Within r2SCAN+rVV10, AlMe2Cl adsorbed on bare RuO2(110) (coverage 0.85 per nm², reacted: split into AlCH3Cl (on O and Ru) and CH3 (on O), 1 Al-C bond opened) (remark: this method missed its lab check; the slab's magnetism is unchecked; the slab's magnetism is probably much exaggerated; counts from the monomer, though the vapour can be largely dimers; other products may be lower) is found to have an adsorption energy with surface reaction, referenced to the gas-phase molecule (exothermic negative) of -4.22 eV. aqueous-phase rupture of the Hf–N linkage in Hf(OH)<sub>3</sub>-NH<sub>2</sub>, a molecular model of surface-oxidised hafnium nitride, by water alone (hydrolysis in pure H₂O, 3 explicit waters in addition to the reactants) was studied in LC-ωPBE-D3(BJ)/SMD//B3LYP-D4 (remark: this method missed its lab check; the change with temperature is unreliable; the metal has fewer neighbors than in many solids, so may react far more easily than its film; the metal may hold too few waters; ωB97M-V's barriers on metals are below measured ones), where its base-10 logarithm of the per-bond Eyring rate (s⁻¹) in neat water at 80 °C equals 4.2 and its base-10 logarithm of the per-bond Eyring rate (s⁻¹) in neat water at 160 °C equals 5.7. A Ga atom (neighbours O at 1.89, 1.99, 2.01 and 2.02 Å; nearest metal Ga at 3.10 Å; 2.43 Å from the defect) with the most spin in its sphere at an O vacancy holding two H (charge +1; as one H on metal and a hydroxyl; the missing O was bonded to 3 Ga; nearest metals Ga at 1.9 Å, Ga at 1.9 Å, Ga at 2.5 Å, Ga at 3.3 Å and Ga at 3.5 Å) in Ga<sub>2</sub>O<sub>3</sub> in the amorphous phase was studied in LAK on r2SCAN geometries (remark: not checked against measurements; a learned potential made the glass; the isotropic part lacks core polarization; this form is never the stable one in HSE06), where its isotropic ⁶⁹Ga hyperfine interaction A<sub>iso</sub> equals 3903 MHz, its smallest-magnitude ⁶⁹Ga A-tensor principal value equals 3838 MHz, its intermediate-magnitude ⁶⁹Ga A-tensor principal component equals 3844 MHz and its largest-magnitude principal value of the ⁶⁹Ga hyperfine tensor equals 4027 MHz. Ni at the Al position (Ni<sub>Al</sub>) in zinc-blende aluminium antimonide was studied in DD-RSH-CAM (remark: spin-orbit coupling matters here, and is left out; may be too deep; less sure for a partly filled d or f shell; this method missed its lab check), where its (0/-) level relative to the valence band maximum equals 0.41 eV and its (0/-) level's depth below the conduction band minimum equals 1.39 eV.